Calculated properties

vdW-DF-cx gives TaNb3Se2 in P4mm (biaxial ε_∥ = -1.5%, (001) plane) a volume of 18.1 Å³ per atom.
MACE-MPA-0 (machine-learned potential) gives Pt2AuZn3 in P4/mmm (3 GPa) (remark: without LO-TO splitting) a highest zone-center phonon frequency of 190 cm⁻¹.
r²SCAN predicts that FrCsPb2F6 in Fm-3m has a mean electronic relative permittivity of 2.891, a long-wavelength refractive index (mean over directions) of 1.700 and a birefringence (extraordinary less ordinary index) of 0.000.
r²SCAN predicts that Ti6Al3C2N in Cm has a formation energy of -0.97 eV per atom.